Computed values

wolframite-type GaTaO4 (space group P2/c) was studied in r²SCAN, where its unsigned quadrupole coupling constant (QCC) of Ta equals 1519 MHz and its highest Ta NQR frequency equals 322 MHz. Within r²SCAN, CaAg8Ga4 (space group I4/mmm, tetragonal) is found to have an unsigned quadrupole coupling constant (QCC) of Ga of 8.52 MHz and a highest Ga NQR frequency of 4.45 MHz.